At the SevenNet-l3i5 (machine-learned potential) level, trigonal MgZn₂S₂Se [P3m1] shows a volume of 22.3 Å³/atom.

At the rSCAN level, tetragonal In₃P₂Sb [I-4m2] shows a calculated direct gap Eg,dir of 0.285 eV.

According to r²SCAN, tetragonal Ag₂Mg₂CS [P4mm] has a calculated bandgap energy of 0.68 eV.

At the PBE+SOC level, rhombohedral CSi₃ [R3m] shows a DOS near EF (about ±0.2 eV) of 0.214 states/eV per atom and a mean Fermi velocity ⟨vF⟩ of 7.471 10⁵ m/s.